DFT results

crystal	case	theory	remark	shortest adsorbate–surface Hf–Mo distance [Å]	shortest adsorbate–surface C–Mo distance [Å]	largest change in Hf-C bond length on adsorption [Å]	largest change in Hf-N bond length on adsorption [Å]	largest C-C bond length change upon adsorption [Å]
HfCp(NMe2)3 adsorbed on bare Mo(110)	coverage 0.89 per nm², intact	r2SCAN+rVV10	partly dissociated, with a bond stretched by over 18%	3.03	2.15	2.712	0.193	0.096